First-principles data

With PBE, we obtain for PdNiGeSi (space group Pmc2_1) (remark: doubtful: it includes the strain energy of another functional's geometry) an energy of formation of -0.41 eV/atom.
Calculations on Cd5Hg3S7Se (space group R3m) with LAK (remark: doubtful: it includes the strain energy of another functional's geometry) yield an energy of formation of -0.60 eV/atom.